crystal; system; functional; remark; result
H3O⁺-assisted cleavage of the Si–O bond by HF in water for the Si(OSiH3)(OH)2-OH cluster model of SiO2; 3 further explicit waters, etchant at 1 mol/L, its parts already together, associative path; r2SCAN-D4/SMD//B3LYP-D4; "this method missed its lab check; the change with temperature is unreliable"; log10 of the per-bond transition state theory rate in s⁻¹ at 80 °C with 1 M preformed etchant complex 2.4
ring opening of SiH2(SiH2)3 (an amorphous Si cluster model) by OH⁻ in aqueous solution at the Si-Si bond of SiH2-SiH2; 3 further explicit waters, etchant at 1 mol/L, direct path with no adduct; ωB97M-V/C-PCM//B3LYP-D4; "this method missed its lab check; the change with temperature is unreliable"; log10 of the Eyring rate constant per bond (s⁻¹) at 80 °C and 1 M etchant 4.0
the aqueous cleavage of the Si-Si bond of SiH(SiH3)(OH)-SiH3 (a cluster model of silicon) by water; 3 further explicit waters, in pure water, associative path; r2SCAN-D4/SMD//B3LYP-D4; "this method missed its lab check; the change with temperature is unreliable"; "log10 of the pseudo-first-order Eyring rate constant per bond in s⁻¹ at 80 °C in pure water -3.2; log10 of the pseudo-first-order Eyring rate constant per bond in s⁻¹ at 160 °C in pure water -1.8"
aqueous cleavage of the Ge-F bond of [GeF5-F]²⁻ by acid hydrolysis with H3O⁺; 3 further explicit waters, etchant at 1 mol/L, dissociative path; LC-ωPBE-D3(BJ)/SMD//B3LYP-D4; "this method missed its lab check; the change with temperature is unreliable"; "log10 of the Eyring rate constant per bond (s⁻¹) at 80 °C and 1 M etchant 0.8; log10 of the Eyring rate constant per bond (s⁻¹) at 160 °C and 1 M etchant 1.3"
the aqueous cleavage of the Ge-O bond of Ge(OH)3-OSiH3 (a cluster model of SiGe's oxide) by HCl; 3 further explicit waters, etchant at 1 mol/L, its parts already together, associative path; LC-ωPBE-D3(BJ)/SMD//B3LYP-D4; "this method missed its lab check; the change with temperature is unreliable"; log10 of the per-bond transition state theory rate in s⁻¹ at 80 °C with 1 M preformed etchant complex 5.8
water attack on the SiN_x model cluster Si(NHSiH3)2(NH2)-NH2 in the aqueous phase with rupture of the Si–N bond; 3 further explicit waters, in pure water, associative path; LC-ωPBE-D3(BJ)/SMD//B3LYP-D4; "this method missed its lab check; the change with temperature is unreliable; ωB97M-V's Si-N barriers are far below those from measured etch rates"; "log10 of the pseudo-first-order Eyring rate constant per bond in s⁻¹ at 80 °C in pure water 0.1; log10 of the pseudo-first-order Eyring rate constant per bond in s⁻¹ at 160 °C in pure water 0.9"
aqueous cleavage of the Sc-N bond of Sc(OH)2(H2O)-NHSc(OH)2(H2O) (a cluster model of ScN) by H2O2 (keeping its O-O bond); 3 further explicit waters, etchant at 1 mol/L, a path on which the metal first binds the new group; r2SCAN-D4/SMD//B3LYP-D4; "this method missed its lab check; the change with temperature is unreliable; the metal has fewer neighbors than in many solids, so may react far more easily than its film; the metal may hold too few waters; ωB97M-V's barriers on metals are below measured ones; forms with a further bridge, which can be much lower, were left out"; log10 of the Eyring rate constant per bond (s⁻¹) at 80 °C and 1 M etchant 4.7
reaction of Si(OH)3-OPO(OH)2 (phosphosilicate glass model cluster) with H3PO4 in water to break the Si–O bond; 3 further explicit waters, etchant at 1 mol/L, associative path; LC-ωPBE-D3(BJ)/SMD//B3LYP-D4; "this method missed its lab check; the change with temperature is unreliable"; "log10 of the Eyring rate constant per bond (s⁻¹) at 80 °C and 1 M etchant 7.7; log10 of the Eyring rate constant per bond (s⁻¹) at 160 °C and 1 M etchant 6.5"
aqueous-phase Cl2 oxidation of the Si(SiH3)2(OH)-SiH3 cluster model of Si at its Si-Si bond; 3 further explicit waters, etchant at 1 mol/L, one-step oxidation; PBE0-D3(BJ)/SMD//B3LYP-D4; "this method missed its lab check; the change with temperature is unreliable"; log10 of the Eyring rate constant per bond (s⁻¹) at 80 °C and 1 M etchant 3.9
Si-H bond oxidation by H2O2 in water (SiGe cluster model SiH(GeH3)F-H); 3 further explicit waters, etchant at 1 mol/L, multistep oxidation; LC-ωPBE-D3(BJ)/SMD//B3LYP-D4; "this method missed its lab check; the change with temperature is unreliable"; log10 of the Eyring rate constant per bond (s⁻¹) at 80 °C and 1 M etchant -6.8
the aqueous cleavage of the Si-O bond of Si(CH3)3-OSiH3 (a cluster model of a low-k organosilicate) by NH3; 3 further explicit waters, etchant at 1 mol/L, associative path; PBE0-D3(BJ)/SMD//B3LYP-D4; "this method missed its lab check; the change with temperature is unreliable"; log10 of the Eyring rate constant per bond (s⁻¹) at 80 °C and 1 M etchant -5.0
aqueous cleavage of the B-N bond of B(OH)2-NHBH2 (a cluster model of boron nitride) by H3PO4; 3 further explicit waters, etchant at 1 mol/L, associative path; PBE0-D3(BJ)/SMD//B3LYP-D4; "this method missed its lab check; the change with temperature is unreliable"; "log10 of the Eyring rate constant per bond (s⁻¹) at 80 °C and 1 M etchant -0.4; log10 of the Eyring rate constant per bond (s⁻¹) at 160 °C and 1 M etchant 0.1"
aqueous cleavage of the Ge-O bond of GeH3-OH by H2O2 (keeping its O-O bond); 3 further explicit waters, etchant at 1 mol/L, associative path; DLPNO-CCSD(T)/CBS//B3LYP-D4 plus ωB97M-V/SMD solvation; "this method missed its lab check; the change with temperature is unreliable"; log10 of the Eyring rate constant per bond (s⁻¹) at 80 °C and 1 M etchant -5.0
cleavage of the Si–Ge bond by HF in water for the SiH2(OH)-GeH3 cluster model of SiGe; 3 further explicit waters, etchant at 1 mol/L, associative path; r2SCAN-D4/SMD//B3LYP-D4; "this method missed its lab check; the change with temperature is unreliable; ωB97M-V's barriers for Ge and SiGe are far above those from measured etch rates"; log10 of the Eyring rate constant per bond (s⁻¹) at 80 °C and 1 M etchant 2.7
aqueous cleavage of the Si-P bond of SiH2(OH)-PH2 (a cluster model of phosphorus-doped silicon) by water; 3 further explicit waters, in pure water, associative path; r2SCAN-D4/SMD//B3LYP-D4; "this method missed its lab check; the change with temperature is unreliable"; "log10 of the pseudo-first-order Eyring rate constant per bond in s⁻¹ at 80 °C in pure water -0.6; log10 of the pseudo-first-order Eyring rate constant per bond in s⁻¹ at 160 °C in pure water 0.6"
the aqueous cleavage of the Si-Si bond of SiH(SiH3)2-SiH3 (a cluster model of silicon) by F⁻; 3 further explicit waters, etchant at 1 mol/L, direct path with no adduct; r2SCAN-D4/SMD//B3LYP-D4; "this method missed its lab check; the change with temperature is unreliable"; log10 of the Eyring rate constant per bond (s⁻¹) at 80 °C and 1 M etchant -7.3
cleavage of the Si–O bond by aqueous F⁻ in the Si(OH)F2-OSiH3 cluster model of SiO2; 6 further explicit waters, etchant at 1 mol/L, associative path; LC-ωPBE-D3(BJ)/SMD//B3LYP-D4; "this method missed its lab check; the change with temperature is unreliable"; log10 of the Eyring rate constant per bond (s⁻¹) at 80 °C and 1 M etchant 5.9
water attack on the SiN_x model cluster Si(OH)3-NH2 in the aqueous phase with rupture of the Si–N bond; no further explicit waters, etchant at 1 mol/L, associative path; LC-ωPBE-D3(BJ)/SMD//B3LYP-D4; "this method missed its lab check; the change with temperature is unreliable; ωB97M-V's Si-N barriers are far below those from measured etch rates"; "log10 of the pseudo-first-order Eyring rate constant per bond in s⁻¹ at 80 °C in pure water -1.2; log10 of the pseudo-first-order Eyring rate constant per bond in s⁻¹ at 160 °C in pure water 0.5"
Si-F acid hydrolysis of SiH2(SiH3)-F with H3O⁺ (halogen-etched Si cluster model, aqueous); 3 further explicit waters, etchant at 1 mol/L, associative path; DLPNO-CCSD(T)/CBS//B3LYP-D4 plus ωB97M-V/SMD solvation; "this method missed its lab check; the change with temperature is unreliable; probably too high, as the hydronium must stay beside the bond"; "log10 of the Eyring rate constant per bond (s⁻¹) at 80 °C and 1 M etchant -0.6; log10 of the Eyring rate constant per bond (s⁻¹) at 160 °C and 1 M etchant 0.3"
the aqueous oxidation of the Si-Si bond of SiH(OH)2-SiH3 (a cluster model of silicon) by HO2⁻; 3 further explicit waters, etchant at 1 mol/L, multistep oxidation; DLPNO-CCSD(T)/CBS//B3LYP-D4 plus ωB97M-V/SMD solvation; "this method missed its lab check; the change with temperature is unreliable"; log10 of the Eyring rate constant per bond (s⁻¹) at 80 °C and 1 M etchant 8.1
the aqueous cleavage of the P-O bond of PO(OH)2-OPO(OH)2 (a cluster model of phosphosilicate glass) by OH⁻; 3 further explicit waters, etchant at 1 mol/L, dissociative path; r2SCAN-D4/SMD//B3LYP-D4; "this method missed its lab check; the change with temperature is unreliable"; log10 of the Eyring rate constant per bond (s⁻¹) at 80 °C and 1 M etchant -3.1
SiF-Si bond cleavage on model Si(111) (corner of a Si10 cage, H caps, etchant: OH⁻, solvent: water); 3 further explicit waters, etchant at 1 mol/L, associative path; PBE0-D3(BJ)/SMD//B3LYP-D4; "this method missed its lab check; the change with temperature is unreliable"; log10 of the Eyring rate constant per bond (s⁻¹) at 80 °C and 1 M etchant 3.6
HF2⁻ attack on SiH(SiH3)2-H (a cluster representing silicon) with Si–H cleavage in water; 1 further explicit water, etchant at 1 mol/L, associative path; DLPNO-CCSD(T)/CBS//B3LYP-D4 plus ωB97M-V/SMD solvation; "this method missed its lab check; the change with temperature is unreliable; B3LYP-D4 and ωB97M-V disagree, so the saddle may be misplaced; with so few waters the separated reactants lie too high, so the etchant seems too reactive"; log10 of the Eyring rate constant per bond (s⁻¹) at 80 °C and 1 M etchant -1.3
hydrolysis of the Si–N bond in the SiCN cluster model Si(CH3)2(NH2)-NHSiH3 by H2O in aqueous solution; 3 further explicit waters, in pure water, direct path with no adduct; PBE0-D3(BJ)/SMD//B3LYP-D4; "this method missed its lab check; the change with temperature is unreliable; a lower path may exist; ωB97M-V's Si-N barriers are far below those from measured etch rates"; "log10 of the pseudo-first-order Eyring rate constant per bond in s⁻¹ at 80 °C in pure water -5.9; log10 of the pseudo-first-order Eyring rate constant per bond in s⁻¹ at 160 °C in pure water -4.0"
aqueous cleavage of the Si-Si bond of SiH3-SiH3 (a cluster model of silicon) by two HF; 3 further explicit waters, etchant at 1 mol/L, its parts already together, direct path with no adduct; PBE0-D3(BJ)/SMD//B3LYP-D4; "this method missed its lab check; the change with temperature is unreliable"; log10 of the per-bond transition state theory rate in s⁻¹ at 80 °C with 1 M preformed etchant complex -6.1
aqueous-phase reaction of OH⁻ with Si(SiH3)(OH)2-SiH3 (Si cluster model) that breaks the Si-Si bond; 3 further explicit waters, etchant at 1 mol/L, associative path; PBE0-D3(BJ)/SMD//B3LYP-D4; "this method missed its lab check; the change with temperature is unreliable"; log10 of the Eyring rate constant per bond (s⁻¹) at 80 °C and 1 M etchant 4.8
aqueous cleavage of the Si-Si bond of SiH3-SiH3 (a cluster model of silicon) by water (helped by NH3); 3 further explicit waters, etchant at 1 mol/L, associative path; r2SCAN-D4/SMD//B3LYP-D4; "this method missed its lab check; the change with temperature is unreliable"; log10 of the Eyring rate constant per bond (s⁻¹) at 80 °C and 1 M etchant -0.8
aqueous cleavage of the B-O bond of [B(OH)3-OSiH3]⁻ (a cluster model of borosilicate glass) by F⁻; 3 further explicit waters, etchant at 1 mol/L, dissociative path; LC-ωPBE-D3(BJ)/SMD//B3LYP-D4; "this method missed its lab check; the change with temperature is unreliable; continuum solvation is poor at so high a charge"; log10 of the Eyring rate constant per bond (s⁻¹) at 80 °C and 1 M etchant 0.4
oxidation of the Si–Ge bond in the SiGe cluster model SiH2(GeH3)-GeH3 by H2SO5 in aqueous solution; 3 further explicit waters, etchant at 1 mol/L, its parts already together, one-step oxidation; LC-ωPBE-D3(BJ)/SMD//B3LYP-D4; "this method missed its lab check; the change with temperature is unreliable; ωB97M-V's barriers for Ge and SiGe are far above those from measured etch rates"; "log10 of the per-bond transition state theory rate in s⁻¹ at 80 °C with 1 M preformed etchant complex -11.3; log10 of the per-bond transition state theory rate in s⁻¹ at 130 °C with 1 M preformed etchant complex -9.4"
Hf–N bond-breaking step in wet etching of surface-oxidized hafnium nitride by aqueous H2O2 (Hf(OH)3-NHHf(OH)3 cluster, no O–O scission); 3 further explicit waters, etchant at 1 mol/L, a path on which the metal first binds the new group; r2SCAN-D4/SMD//B3LYP-D4; "this method missed its lab check; the change with temperature is unreliable; the metal has fewer neighbors than in many solids, so may react far more easily than its film; the metal may hold too few waters; ωB97M-V's barriers on metals are below measured ones; forms with a further bridge, which can be much lower, were left out"; log10 of the Eyring rate constant per bond (s⁻¹) at 80 °C and 1 M etchant 3.8
H2PO4⁻-mediated Si–O bond scission in the SiO2 model cluster Si(OH)3-OSiH3 in water; 3 further explicit waters, etchant at 1 mol/L, associative path; LC-ωPBE-D3(BJ)/SMD//B3LYP-D4; "this method missed its lab check; the change with temperature is unreliable"; "log10 of the Eyring rate constant per bond (s⁻¹) at 80 °C and 1 M etchant 1.8; log10 of the Eyring rate constant per bond (s⁻¹) at 160 °C and 1 M etchant 2.1"
cleavage of the Ge–H bond in the germanium cluster model GeH(GeH3)F–H by HF in aqueous solution; 3 further explicit waters, etchant at 1 mol/L, associative path; ωB97M-V/C-PCM//B3LYP-D4; "this method missed its lab check; the change with temperature is unreliable; ωB97M-V's barriers for Ge and SiGe are far above those from measured etch rates"; log10 of the Eyring rate constant per bond (s⁻¹) at 80 °C and 1 M etchant -8.4